Computed values

## amorphous SiO$_2$ surface bearing 4.1 OH groups per nm², reaction [C5H13O2Si]* + Mo(cht)(CO)3 → [C5H13O2Si]Mo(cht)(CO)2* + CO (Mo(cht)(CO)3 = tricarbonyl(cycloheptatriene)molybdenum) at a full inhibitor layer of trimethoxy(propyl)silane (bound by Si(nPr)(OMe)3 + H* → SiC5H13O2* + CH4O; 2.8 per nm²), less one molecule per cell,, cell footprint 1.45 nm², gas pressure set to 10 Pa
transition-state theory on HSE06-D3(BJ)//r2SCAN+rVV10 results
remark: not checked against measurements; from a constrained structure, not a true saddle; one patch of a glass that a learned potential made; the constraint may raise the top; the slab has a lower form; with estimated vibrations
log10 of the net rate per site in s⁻¹ at 150 °C, ignoring competing reactions: -16.3
log10 of the net rate per site in s⁻¹ at 250 °C, ignoring competing reactions: -13.4
log10 of the net rate per site in s⁻¹ at 350 °C, ignoring competing reactions: -11.5